Compound	Case	Method	Remark	Result
the reaction H2O2* → 2 OH* on Mo(110) precovered with 1.7 C6H6 per nm²	1.75 nm² cell	rev-vdW-DF2	this method missed its lab check on clean surfaces' barriers; no saddle, as the path falls straight to the products; a reactant or product has no intact minimum	energy of the highest point on the proposed reaction path with respect to the isolated adsorbed products 5.07 eV; maximum energy along the proposed reaction path, relative to the gas-phase reactant -0.95 eV
dissociation of adsorbed Al(CH3)3 into adsorbed Al(CH3)2 and CH3 on the Al/Co-terminated CoAl(110) surface bearing 6.6 CO per nm²	surface cell area 0.91 nm²	rev-vdW-DF2	this method missed its lab check on clean surfaces' barriers; the layer rearranges into a higher form than its reference, and a lower one may exist; no saddle, as the path falls straight to the products; DFT didn't follow the whole path; the top lies below the separated reactants or products	energy of the highest point on the proposed reaction path with respect to the isolated adsorbed products 1.05 eV; maximum energy along the proposed reaction path, relative to the gas-phase reactant -0.66 eV
fragmentation of surface-bound Si3H8 into SiH3SiH2 and SiH3 adsorbates on Si-terminated NiSi2(111) after preadsorption of 8.7 × 10¹⁴ Cl atoms/cm²	surface cell area 1.15 nm²	RPBE//rev-vdW-DF2	the surface itself rearranges; the layer rearranges into a higher form than its reference, and a lower one may exist; an adsorbed state may be short-lived; no saddle, and the path may rise further; the top lies below the separated reactants or products	energy of the highest point on the proposed reaction path with respect to the isolated adsorbed products -0.45 eV